Computed values

Na5Sb2 (R-3m); DFT-r2SCAN; density 2.92 g/cm³; energy above competing phases 69 meV/atom; cohesive energy 1.99 eV/atom; states at Fermi level 0.72 per eV per atom
monoclinic OsAsP (P2/m); DFT-r2SCAN; density 10.29 g/cm³; energy above competing phases 43 meV/atom; cohesive energy 5.19 eV/atom
tetragonal SrC4O4 (I4/mcm); DFT-r2SCAN; density 2.97 g/cm³; energy above competing phases 332 meV/atom; cohesive energy 6.11 eV/atom
Cd3Ti4S8Cl6 (P-3); r2SCAN+D4; density 3.38 g/cm³; energy above competing phases 17 meV/atom
orthorhombic Y2Zn2Al (Immm); DFT-PBE; density 5.14 g/cm³; energy above competing phases 40 meV/atom; cohesive energy 3.20 eV/atom; states at Fermi level 0.92 per eV per atom
pyrochlore Mn2In2O7; DFT-r2SCAN; density 6.53 g/cm³; energy above competing phases -15 meV/atom; cohesive energy 4.78 eV/atom
orthorhombic PbZnS2 (Pnma); DFT-r2SCAN; density 5.86 g/cm³; energy above competing phases 61 meV/atom; cohesive energy 3.31 eV/atom
orthorhombic ZrCu (Cmcm); DFT-r2SCAN; density 7.39 g/cm³; energy above competing phases 31 meV/atom; cohesive energy 4.93 eV/atom; states at Fermi level 0.89 per eV per atom; vs experimental value: ZrCu (amorphous): density = 7.404 g/cm³